Calculated properties

Calculations on ordered Mg0.5Cd0.5GeAs2 (I-4, no. 82) with DD-r²SCANH yield a calculated Eg of 1.1 eV.